DFT results

Q: What does GGA-PBE give for HfO8Si2Sn (I-4m2, no. 119) (remark: doubtful: it includes the strain energy of another functional's geometry)?
A: The alloy formation enthalpy from the I41/amd parent compounds HfSiO4 and SnSiO4 is -5.069 meV atom⁻¹.